Simulation summary

[DFT (r2SCAN)] ZrTiAs (I4/mmm), oxygen interstitial defect: change in total magnetic moment of the cell on adding one O atom = 0.00 Bohr magnetons
[DFT (r2SCAN)] Ti3N2 (R-3c), oxygen interstitial defect: change in total magnetic moment of the cell on adding one O atom = 0.00 Bohr magnetons
[DFT (r2SCAN)] Ti5VC6 (C2/m), interstitial O: change in total magnetic moment of the cell on adding one O atom = 0.00 Bohr magnetons